Task: estimate the r²SCAN result for Ho₂Si₄CN₆ (space group P2₁/c).
Answer: E_form -1.43 eV/atom

Task: estimate the r²SCAN+rVV10 result for Tl₂PuSbTe₄ (space group P2/m).
Answer: E_form -0.63 eV/atom

Q: What does r²SCAN+rVV10 give for C₁₄H₁₃N₃ (space group P1̄)?
A: The E_form is -0.01 eV/atom.

Q: What does r²SCAN+rVV10 give for TlAg₃TiTe₄ (thallium silver titanium telluride) (space group P4̄3m)?
A: The E_form is -0.31 eV/atom.

Task: estimate the r²SCAN result for Y₂MgCu₃ intermetallic (space group P3̄m1).
Answer: E_form -0.18 eV/atom

Task: estimate the r²SCAN result for Na₂HgZnF₈ (sodium mercury zinc fluoride) (space group P1̄).
Answer: E_form -2.08 eV/atom

Task: estimate the r²SCAN+rVV10 result for Ba2HgO2At2 (space group C2/m).
Answer: E_form -1.94 eV/atom

Q: What does r²SCAN+rVV10 give for Rb₃Bi₂Cl₉ (rubidium bismuth chloride) (space group P321)?
A: The E_form is -1.72 eV/atom.